1. MgAuAl (Cmcm): HSE06 hybrid DFT calculated band gap 0.00 eV
2. intermetallic TiPt4 (I4/m, tetragonal): r2SCAN+rVV10 density of states within about 0.4 eV of the Fermi level 1.054 states/eV per atom
3. intermetallic RuCoNiAl3 (P4mm, tetragonal): DFT (PBEsol) resistivity times mean free path, ρλ (along c) 25.93 10⁻¹⁶ Ω m², Poisson's ratio (Hill average) 0.259, longitudinal speed of sound in a polycrystal 7.036 km/s, transverse speed of sound in a polycrystal 4.016 km/s, elastic Debye temperature 578.4 K
4. intermetallic ZrNi6Al (P4/mmm, tetragonal): r2SCAN meta-GGA (remark: without LO-TO splitting) top optical phonon 339 cm-1
5. yttrium zirconium antimonide (YZrSb) (P4/nmm, tetragonal): r2SCAN meta-GGA density of states within about 0.2 eV of the Fermi level 0.842 states/eV per atom
6. In3Al2NAs4 (R3m, rhombohedral): DFT (PBEsol) volume 23.3 Å³/atom
7. titanium hafnium molybdenum carbide (Ti2HfMoC4) (P2/m, monoclinic): PET-MAD-S 1.6 (machine-learned potential) bulk modulus 257 GPa
8. In2SnSe4 (C2/m): HISS+SOC calculated smallest direct gap 1.121 eV